Simulation summary

PET-OMAD-S (machine-learned potential) gives SnCdN2 [R3m, No. 160] a formation enthalpy of 0.28 eV atom⁻¹.
GGA-PBE predicts that ordered Sn0.25Ge0.5Si0.25O2 [Cmmm, No. 65] (remark: doubtful: it includes the strain energy of another functional's geometry) has a formation enthalpy of -1.74 eV atom⁻¹.
SevenNet-0 (machine-learned potential) gives MgGeZn2O4 [P-42m, No. 111] a formation enthalpy of -1.53 eV atom⁻¹.
TPSS predicts that ordered Hf0.5Ti0.5O [P-6, No. 174] (remark: doubtful: it includes the strain energy of another functional's geometry) has a formation enthalpy of -2.67 eV atom⁻¹.
GGA-PBE predicts that L10 FeNi [P4/mmm, No. 123] (initial structure: P4/mmm) has a formation enthalpy of -0.07 eV atom⁻¹.
optB88-vdW gives Hf2CS2 [I4/mmm, No. 139] (remark: doubtful: it includes the strain energy of another functional's geometry) a formation enthalpy of -1.07 eV atom⁻¹.
SevenNet-0 (machine-learned potential) predicts that WCr2B3 [Cmcm] has a formation enthalpy of -0.56 eV atom⁻¹.
PET-OMat-S (machine-learned potential) gives SnHgLiSb2 [P-4m2, No. 115] a formation enthalpy of -0.08 eV atom⁻¹.